Calculated properties

At the DFT-r2SCAN level, a (0001)-oriented trigonal strontium zinc nitride SrZn2N2 surface [P-3m1, no. 164] (terminated by Zn over N, from the bulk band edges) shows an ionization potential (IP) of 4.2 eV.